DFT results

* amorphous In-Ga-Zn oxide (In:Ga:Zn = 5:1:6), Zn atom (neighbours O at 1.87, 1.91, 1.94 and 2.07 Å; H at 1.76 Å; nearest metal Zn at 2.79 Å; 1.76 Å from the defect) at interstitial H (charge 0; as H on metal; nearest metals Zn at 1.6 Å, Zn at 1.8 Å, Zn at 2.4 Å, Zn at 3.2 Å and Zn at 3.3 Å): r2SCAN meta-GGA (remark: a learned potential made the glass; the structure isn't a minimum in HSE06; the isotropic part lacks core polarization; this form is never the stable one in HSE06) isotropic part of the ⁶⁷Zn hyperfine interaction -56.3 MHz, zinc-67 principal hyperfine parameter A of smallest magnitude -30.7 MHz, intermediate-magnitude ⁶⁷Zn A-tensor principal component -56.4 MHz, principal ⁶⁷Zn hyperfine coupling constant of largest magnitude -81.7 MHz
* single N2 molecule on suspended single-layer h-BN containing a one-ring, six-atom vacancy with 6 singly H-terminated edge atoms, in its physisorption well: r2SCAN+rVV10 N-N bond length in the molecule 1.099 Å, maximum atomic displacement in the sheet 0.21 Å, total magnetization 0.00 μB
* the aqueous equilibrium [Cd(H2O)7]²⁺ + C6H5N3 ⇌ [Cd(C6H5N3)(H2O)5]²⁺ + 2 H2O, ligand, in any protonation state: benzotriazole: ωB97M-V/SMD//B3LYP-D4 with no outer waters (remark: this method missed its lab check; the method's mean absolute error on like measurements is 8.1 log units) log10 of the association constant at 25 °C 0.7, standard Gibbs free energy change for the reaction at 25 °C -4.0 kJ mol⁻¹
* amorphous ternary oxide containing indium and gallium in a mole ratio of 3 to 1, In atom (neighbours O at 2.04, 2.13, 2.13, 2.16 and 2.20 Å; nearest metal Ga at 3.20 Å; 3.71 Å from the defect) at interstitial H (charge +1; as a hydroxyl; nearest metals In at 2.6 Å, In at 2.7 Å, In at 2.8 Å, Ga at 2.9 Å and In at 3.5 Å): LAK ΔSCF on r2SCAN geometries (remark: not checked against measurements; a learned potential made the glass; without the cell's charged background, about 0.2 eV higher per unit of positive charge) In 3d core-level shift (CLS) from the mean In binding energy in the pristine film -0.04 eV
* H/Si(001)-(2×1) (fully covered apart from the reacting sites), band of the Ge-Cl stretch of Cl bonded to Ge (one mode per cell) at the reacting site before the step Cl* + H* → HCl(g) (with one atom from each of two neighbouring top atoms that aren't dimerised (GeH-Cl and GeH-H); each site atom also has an outer H), 2.4 nm² cell: r2SCAN+rVV10 harmonic frequency ω 382 cm^-1, harmonic freq. (deuterated, H → D) 381 cm^-1
* SiO2(101) (α-cristobalite, 4.9 F/nm²), etch step (*O)3SiF + CHF3(g) → (*O)2SiF2 + *OCHF2 (CHF3 breaking the Si-O back bond), 1.63 nm² cell: HSE06-D3(BJ)//r2SCAN+rVV10 (remark: not checked against measurements) adsorption energy ΔE_ads of the unreacted species (more negative = more strongly bound) -0.18 eV, reaction energy ΔEr (product relative to isolated reactants) 0.62 eV, reaction energy from separated reactants to product at the most favorable site found 0.52 eV
* AlH2(acac)* → AlH2* + acac* on Ru(0001), acac: acetylacetonate: optB88-vdW//rev-vdW-DF2 (remark: this method puts whole depositions too far uphill) reaction energy with each species adsorbed separately 1.17 eV
* *H2O + *F → *HF + *OH on Ir(111): RPBE//rev-vdW-DF2 (remark: not checked against measurements) reaction energy with each species adsorbed separately 0.23 eV
* hydroxylated anatase TiO2(001) with 4.7 terminal OH/nm² after adsorption of 4.7 HCl/nm², 1.28 nm² cell: rev-vdW-DF2//r2SCAN+rVV10 E_vac(modified) − E_vac(unmodified), each relative to the potential deep in the slab 0.57 eV
* amorphous mixed oxide of indium, gallium and zinc in the atomic proportions 1:3:6, Zn atom (bonded to 4 O; 3.09 Å from the defect) at interstitial H (charge +1; as a hydroxyl; nearest metals Zn at 2.4 Å, Ga at 2.4 Å, Ga at 2.5 Å, Ga at 2.5 Å and Zn at 2.6 Å): r2SCAN meta-GGA (remark: not checked against measurements; a learned potential made the glass; includes a lasting rearrangement of the glass; without the cell's charged background, about 0.2 eV higher per unit of positive charge; with the core hole its sign may differ) initial-state contribution to the Zn 1s binding energy shift from the average over Zn atoms in the defect-free film -0.01 eV, defect-induced initial-state shift in the Zn 1s binding energy of the same atom -0.01 eV
* amorphous mixed oxide of indium, gallium and zinc in the atomic proportions 1:1:4, O atom (bonded to 2 In and 2 Zn; 1.88 Å from the defect) at interstitial H (charge +1; as a hydroxyl; nearest metals Zn at 2.4 Å, Ga at 2.5 Å, Zn at 2.7 Å, Zn at 2.7 Å and Zn at 2.7 Å): LAK on r2SCAN geometries (remark: such values missed their lab check; a learned potential made the glass; includes a lasting rearrangement of the glass) C_Q(¹⁷O) 2.93 MHz
* gas-phase reaction InMe2(iBu) → InHMe2 + Me2C=CH2: PBE0-D3(BJ) (remark: not checked against measurements) single-step barrier height in enthalpy at 298 K 128.5 kJ mol⁻¹, ΔS^‡ for one step at 298 K, 1 bar -21 J/(mol K)
* (0001) face of beta-Si3N4 carrying 6.0 NH2 and 6.0 NH groups per square nanometer, etch step (*N)2(*NH)Si(SH) + HF(g) + H2O(g) → (*N)2(*NH)SiF + H2O(g) + H2S(g) (HF replacing SH, with H2O as the proton's relay), 1.50 nm² cell: r2SCAN+rVV10 (remark: not checked against measurements) reaction energy from separated reactants to separated products -0.94 eV, reaction energy from separated reactants to adsorbed products -1.62 eV, ΔE for desorbing both volatile reaction products 0.68 eV
* dissociative electron attachment to gas-phase GeF2Br2 yielding F⁻ and GeFBr2: PBE0-D3(BJ)//ωB97X-D3(BJ) (remark: not checked against measurements) thermodynamic threshold (T = 0 K) 1.65 eV
* cubic Li2AuGe (No. 216): RPBE + Boltzmann transport with electron-phonon scattering (remark: the same calculation in r2SCAN missed its lab check on Hall coefficients for a constant mean free path) ordinary RH at 295 K (low-field limit, negative if electron-like) 2.05 ×10⁻¹⁰ m³/C, phonon-limited Hall mobility μH at 295 K 13 cm²/Vs
* HfO2(-111) (monoclinic, chlorinated surface, 9.2 Cl/nm²), reaction Hf* + Cl* + Hdmae(g) → Hf(dmae)* + HCl(g) (dmae = 2-dimethylaminoethoxide) at a top Hf atom (originally bonded to 4 O and 3 Cl), 1.31 nm² cell: HSE06-D3(BJ)//r2SCAN+rVV10 (remark: not checked against measurements; includes the strain of a crowded layer; may include a rearrangement of the surface) ΔE of ligand uptake -0.88 eV
* two-atom system of uncharged Ti and I in free space, lowest electronic state found, relative to the separate atoms: scalar-relativistic ωB97M-V (remark: not checked against measurements) pair potential V(r) at r = 1.2 Å 81.37 eV, pair potential V(r) at r = 1.3 Å 55.55 eV, pair potential V(r) at r = 1.4 Å 37.70 eV, pair potential V(r) at r = 1.5 Å 25.26 eV, pair potential V(r) at r = 1.6 Å 16.22 eV, pair potential V(r) at r = 1.8 Å 5.606 eV
* gas-phase reaction Al(CH3CH(CH2)CH3)2I → Al(CH3CH(CH2)CH3)I + CH3CH(CH2)CH3: optB88-vdW//PBE0-D3(BJ) (remark: not checked against measurements) molar enthalpy of reaction at 298 K 300.0 kJ mol⁻¹
* HCHO on unpassivated, bare W(110), coverage 0.88 per nm², intact: r2SCAN+rVV10 (remark: this method missed its lab check) binding energy to the surface (negative if bound) -2.83 eV
* C-for-O substitutional defect in an m-HfO2(010) MIM capacitor (W(110) electrodes, excess O of 5.6 × 10¹⁴ atoms/cm²), 1.5 Å from the electrode's outer plane at interface 1, at a site bonded to 2 Hf + 2 W, 9.4×10¹³ per cm²: DFT (PBEsol) (remark: one site in one model; not checked against measurements) formation energy at the electrode Fermi level, referenced to graphite and molecular O2 4.40 eV
* glassy InGaZnO4, Zn atom (neighbours O at 1.87, 1.99, 1.99 and 2.07 Å; nearest metal Ga at 2.93 Å; 2.57 Å from the defect) at interstitial H (charge 0; as H on metal; nearest metals Zn at 2.0 Å, Ga at 2.5 Å, Zn at 2.6 Å, Ga at 2.8 Å and Ga at 3.2 Å): HSE06 on r2SCAN geometries (remark: a learned potential made the glass; the structure isn't a minimum in HSE06; the isotropic part lacks core polarization; this form is never the stable one in HSE06) isotropic part of the ⁶⁷Zn hyperfine interaction -9.9 MHz, zinc-67 principal hyperfine parameter A of smallest magnitude -9.5 MHz, intermediate-magnitude ⁶⁷Zn A-tensor principal component -9.8 MHz, principal ⁶⁷Zn hyperfine coupling constant of largest magnitude -10.3 MHz
* tin-oxo resist model compound Sn(CH3)(OH)2-OSn(OH)2CH3 undergoing Sn–O cleavage by NH3 in aqueous medium, 3 further explicit waters, etchant at 1 mol/L, an alternative to the lowest path found, a path on which the metal first binds the new group: ωB97M-V/SMD//B3LYP-D4 (remark: this method missed its lab check; the metal has fewer neighbors than in many solids, so may react far more easily than its film; the metal may hold too few waters; ωB97M-V's barriers on metals are below measured ones; forms with a further bridge, which can be much lower, were left out) Δ‡G at 25 °C (greatest increase from the reactants or any preceding local minimum) 24.6 kJ mol⁻¹
* Al(CH3CH(CH2)CH3)3* + TiI4* → Al(CH3CH(CH2)CH3)3I* + TiI3* on the Al-terminated Al3Ti(110) surface: rev-vdW-DF2 (remark: this method puts whole depositions too far uphill) reaction energy with each species adsorbed separately 0.02 eV
* alpha-alumina, gold atom occupying an aluminum lattice site: DD-RSH-CAM (remark: this charge state isn't settled) closest gold–oxygen distance, charge state +2 1.95 Å, displacement of Au from the lattice site in charge state +2 0.10 Å, closest gold–oxygen distance, charge state +1 1.96 Å, displacement of Au from the lattice site in charge state +1 0.04 Å, closest gold–oxygen distance, charge state 0 2.05 Å, displacement of Au from the lattice site in charge state 0 0.05 Å